DFT results

compound & functional & remark & enthalpy change for the reaction at 298 K [kJ mol⁻¹] & entropy change on reaction at a temperature of 298 K and a pressure of 1 bar [J/(mol K)] \\
\hline
gas-phase reaction CH3NHCHCH2 → CH3NH2 + C2H2 & PBE0-D3(BJ) & not checked against measurements & 187.7 & 143 \\